{"compound": "Co₂PI", "space_group": "P-6m2, hexagonal", "method": "PBE+D2", "cell volume per atom [Å3/atom]": 15}
{"compound": "ordered Mg₀.₅Zn₀.₅O", "space_group": "Cm, monoclinic", "method": "DFT (PBE)", "remark": "doubtful: it includes the strain energy of another functional's geometry", "ΔH_f [eV atom⁻¹]": -2.0}
{"compound": "PbSiGe₂", "space_group": "P3m1, trigonal", "method": "PET-OMat-S (machine-learned potential)", "G_Hill [GPa]": 22.18, "polycrystalline Young's modulus (Hill) [GPa]": 57.44, "c11 [GPa]": 75.49, "c12 [GPa]": 32.40, "c13 [GPa]": 28.92, "c33 [GPa]": 88.75}
{"compound": "Si5C4Ge", "space_group": "Imm2", "system": "-2.25% biaxial strain in the (001) plane", "method": "DFT (r2SCAN)", "electronic density of states near the Fermi level (within about 0.2 eV) [states/eV per atom]": 0.086, "average in-plane stress (σ_xx + σ_yy)/2 (tensile > 0) [GPa]": -8.455}